amorphous multicomponent oxide with In, Ga and Zn cations in a mole ratio of 4:2:3, metal with the most spin at an O vacancy (charge +1)
functional: HSE06 on r2SCAN geometries
remark: not checked against measurements; a learned potential made the glass; this method's Ga and In couplings were 30 to 70% too small in two measured radicals; the isotropic part lacks core polarization; such forms are almost never the stable ones; most sites may ionize in a larger cell
isotropic ¹¹⁵In hyperfine coupling (mean over 10 sites where that is In): 3065 MHz
A_iso(¹¹⁵In) (min. of 10 sites where that metal is In): 1404 MHz
maximum isotropic ¹¹⁵In hyperfine coupling constant among 10 sites where that atom is In: 6028 MHz
scatter (1σ) of the isotropic ¹¹⁵In hyperfine coupling (over 10 sites where that is In): 1286 MHz

amorphous InGaZnO4 (cooled at 270 K/ps), In atom (neighbours O at 2.10, 2.12, 2.14 and 2.14 Å; nearest metal In at 3.13 Å; 2.18 Å from the defect) with the most spin in its sphere at an O vacancy (charge +1; the missing O was bonded to 2 In, 1 Ga and 1 Zn; nearest metals Ga at 1.9 Å, Zn at 2.0 Å, In at 2.2 Å, In at 2.3 Å and Ga at 3.7 Å)
functional: LAK on r2SCAN geometries
remark: not checked against measurements; a learned potential made the glass; it may ionize in a larger cell; the isotropic part lacks core polarization; this form is never the stable one in HSE06
A_iso(¹¹⁵In): 1373 MHz
principal value of A(¹¹⁵In) with the smallest magnitude: 1345 MHz
A_mid(¹¹⁵In) (hyperfine principal value of intermediate magnitude): 1348 MHz
principal ¹¹⁵In hyperfine coupling constant of greatest magnitude: 1426 MHz

amorphous In-Ga-Zn oxide (In:Ga:Zn = 3:1:1), In atom (neighbours O at 2.04, 2.21, 2.21, 2.23 and 2.29 Å; H at 1.90 Å; nearest metal In at 3.02 Å; 1.9 Å from the defect) at an O vacancy holding one H (charge 0; as H on metal; the missing O was bonded to 3 In; nearest metals In at 1.9 Å, In at 2.1 Å, In at 2.5 Å, Zn at 2.6 Å and In at 3.6 Å)
functional: LAK on r2SCAN geometries
remark: not checked against measurements; a learned potential made the glass; the isotropic part lacks core polarization; this form is never the stable one in HSE06
A_iso(¹¹⁵In): 158 MHz
principal value of A(¹¹⁵In) with the smallest magnitude: 146 MHz
A_mid(¹¹⁵In) (hyperfine principal value of intermediate magnitude): 147 MHz
principal ¹¹⁵In hyperfine coupling constant of greatest magnitude: 180 MHz

indium gallium oxide (amorphous, 1 In per 1 Ga), In atom (neighbours O at 2.06, 2.11, 2.14, 2.17 and 2.30 Å; nearest metal Ga at 2.92 Å; 2.34 Å from the defect) at an O vacancy (charge +1; the missing O was bonded to 3 In and 1 Ga; nearest metals Ga at 2.1 Å, In at 2.1 Å, In at 2.3 Å, In at 2.5 Å and Ga at 3.3 Å)
functional: LAK on r2SCAN geometries
remark: not checked against measurements; a learned potential made the glass; the isotropic part lacks core polarization; this form is never the stable one in HSE06
A_iso(¹¹⁵In): 266 MHz
principal value of A(¹¹⁵In) with the smallest magnitude: 252 MHz
A_mid(¹¹⁵In) (hyperfine principal value of intermediate magnitude): 254 MHz
principal ¹¹⁵In hyperfine coupling constant of greatest magnitude: 292 MHz

amorphous In-Zn oxide (In:Zn = 1:3), In atom (neighbours O at 2.12, 2.19, 2.20, 2.20, 2.24 and 2.33 Å; nearest metal Zn at 2.96 Å; 4.71 Å from the defect) at an O vacancy holding two H (charge +1; as two H on metals; the missing O was bonded to 4 Zn; nearest metals Zn at 1.7 Å, Zn at 2.0 Å, Zn at 2.5 Å, Zn at 3.2 Å and Zn at 3.5 Å)
functional: LAK on r2SCAN geometries
remark: a learned potential made the glass; the structure isn't a minimum in HSE06; the isotropic part lacks core polarization; this form is never the stable one in HSE06
A_iso(¹¹⁵In): -35.4 MHz
principal value of A(¹¹⁵In) with the smallest magnitude: -34.3 MHz
A_mid(¹¹⁵In) (hyperfine principal value of intermediate magnitude): -35.6 MHz
principal ¹¹⁵In hyperfine coupling constant of greatest magnitude: -36.3 MHz

amorphous multicomponent oxide with In, Ga and Zn cations in a mole ratio of 1:2:1, In atom (neighbours O at 2.04, 2.10, 2.15, 2.16 and 2.20 Å; nearest metal Ga at 3.01 Å; 3.77 Å from the defect) at an O vacancy (charge +1; the missing O was bonded to 1 Ga and 3 Zn; nearest metals Zn at 1.8 Å, Zn at 1.8 Å, Zn at 2.1 Å, Ga at 2.7 Å and In at 3.5 Å)
functional: LAK on r2SCAN geometries
remark: not checked against measurements; a learned potential made the glass; it may ionize in a larger cell; the isotropic part lacks core polarization; this form is never the stable one in HSE06
A_iso(¹¹⁵In): 85.0 MHz
principal value of A(¹¹⁵In) with the smallest magnitude: 84.0 MHz
A_mid(¹¹⁵In) (hyperfine principal value of intermediate magnitude): 84.0 MHz
principal ¹¹⁵In hyperfine coupling constant of greatest magnitude: 86.0 MHz

amorphous multicomponent oxide with In, Ga and Zn cations in a mole ratio of 1:1:2, In atom (neighbours O at 2.10, 2.10, 2.27 and 2.32 Å; nearest metal Zn at 2.84 Å; 1.92 Å from the defect) with the most spin in its sphere at an O vacancy (charge +1; the missing O was bonded to 1 In and 3 Zn; nearest metals Zn at 1.9 Å, In at 1.9 Å, Zn at 2.3 Å, Zn at 2.5 Å and Zn at 3.5 Å)
functional: LAK on r2SCAN geometries
remark: not checked against measurements; a learned potential made the glass; the isotropic part lacks core polarization; this form is never the stable one in HSE06
A_iso(¹¹⁵In): 3375 MHz
principal value of A(¹¹⁵In) with the smallest magnitude: 3286 MHz
A_mid(¹¹⁵In) (hyperfine principal value of intermediate magnitude): 3286 MHz
principal ¹¹⁵In hyperfine coupling constant of greatest magnitude: 3551 MHz

amorphous multicomponent oxide with In, Ga and Zn cations in a mole ratio of 2:1:1, In atom (neighbours O at 2.13, 2.14, 2.15, 2.18, 2.25 and 2.33 Å; nearest metal In at 3.22 Å; 5.32 Å from the defect) at an O vacancy (charge +1; the missing O was bonded to 1 Ga and 2 Zn; nearest metals Ga at 1.8 Å, Zn at 2.0 Å, Zn at 2.8 Å, Zn at 3.0 Å and Zn at 3.3 Å)
functional: LAK on r2SCAN geometries
remark: not checked against measurements; a learned potential made the glass; the isotropic part lacks core polarization; this form is never the stable one in HSE06
A_iso(¹¹⁵In): 72.2 MHz
principal value of A(¹¹⁵In) with the smallest magnitude: 67.4 MHz
A_mid(¹¹⁵In) (hyperfine principal value of intermediate magnitude): 68.0 MHz
principal ¹¹⁵In hyperfine coupling constant of greatest magnitude: 81.0 MHz

amorphous multicomponent oxide with In, Ga and Zn cations in a mole ratio of 2:3:1, In atom (neighbours O at 2.10, 2.11, 2.15, 2.25, 2.29 and 2.63 Å; nearest metal Ga at 3.12 Å; 4.17 Å from the defect) at an O vacancy (charge +1; the missing O was bonded to 2 In and 1 Ga; nearest metals In at 1.7 Å, Ga at 1.8 Å, In at 2.5 Å, Ga at 2.9 Å and Zn at 3.0 Å)
functional: LAK on r2SCAN geometries
remark: not checked against measurements; a learned potential made the glass; the isotropic part lacks core polarization; this form is never the stable one in HSE06
A_iso(¹¹⁵In): 71.7 MHz
principal value of A(¹¹⁵In) with the smallest magnitude: 66.9 MHz
A_mid(¹¹⁵In) (hyperfine principal value of intermediate magnitude): 68.0 MHz
principal ¹¹⁵In hyperfine coupling constant of greatest magnitude: 80.2 MHz

amorphous multicomponent oxide with In, Ga and Zn cations in a mole ratio of 3:2:1, In atom (neighbours O at 2.09, 2.11, 2.13, 2.17, 2.40 and 2.55 Å; nearest metal Zn at 2.80 Å; 4.37 Å from the defect) at an O vacancy (charge +1; the missing O was bonded to 1 In, 1 Ga and 1 Zn; nearest metals In at 2.2 Å, Ga at 2.5 Å, Zn at 2.6 Å, Zn at 2.7 Å and In at 3.4 Å)
functional: LAK on r2SCAN geometries
remark: not checked against measurements; a learned potential made the glass; it may ionize in a larger cell; the isotropic part lacks core polarization; this form is never the stable one in HSE06
A_iso(¹¹⁵In): 251 MHz
principal value of A(¹¹⁵In) with the smallest magnitude: 250 MHz
A_mid(¹¹⁵In) (hyperfine principal value of intermediate magnitude): 251 MHz
principal ¹¹⁵In hyperfine coupling constant of greatest magnitude: 252 MHz